First-principles data

According to r2SCAN on r2SCAN+rVV10 geometries, a surface Pd atom (bonded to 9 Pd, and to O of the adsorbate; 0.1 Å above the adsorbate-free surface's top heavy atom) beside intact adsorbed EtOH on bare Pd(111) slab (surface coverage 0.95 nm⁻²) has a Pd Bader charge (ground state) of 0.10 e and a Q_Bader of Pd (final state, incl. core-hole charge) of 0.26 e.